r2SCAN shifted to the HSE06 gap gives AgAsS$_2$ (C2/c) a refractive index at long wavelengths of 3.36, an electronic permittivity of 11.3, a refractive index at 589 nm of 4.26, a birefringence at long wavelengths of 1.157, a birefringence at 589 nm of 2.518 and an onset of direct absorption at 1 per μm of 1.50 eV. When AgAsS2 (smithite, C2/c) is measured, the refractive index is 3.27 (at 589 nm, uncertainty 0.09, strongly birefringent). When AgAsS2 (trechmannite, R-3) is measured, the size of the birefringence is 0.05 (at 589 nm).
r2SCAN+rVV10 shifted to the HSE06 gap predicts that UHCl$_2$ (P6$_3$/mmc) has a refractive index at long wavelengths of 2.05, an electronic permittivity of 4.19, a refractive index at 589 nm of 2.15, a birefringence at long wavelengths of 0.217, a birefringence at 589 nm of 0.299 and an onset of direct absorption at 1 per μm of 2.71 eV.
r2SCAN+rVV10 shifted to the HSE06 gap gives C$_{25}$H$_{35}$NO$_4$ (P1) a refractive index at long wavelengths of 1.66, an electronic permittivity of 2.75, a refractive index at 589 nm of 1.69, a birefringence at long wavelengths of 0.146, a birefringence at 589 nm of 0.173 and a Abbe number of 31.
r2SCAN shifted to the HSE06 gap gives Li$_2$Ba$_2$PuO$_6$ (R-3m) a refractive index at long wavelengths of 1.97, an electronic permittivity of 3.90, a refractive index at 589 nm of 2.03, a birefringence at long wavelengths of 0.046, a birefringence at 589 nm of 0.037 and an onset of direct absorption at 1 per μm of 2.80 eV.